{"formula": "CsKTeO3", "sg": "No. 173", "xc": "PBE", "mean atomic volume [Å3/atom]": 24.3}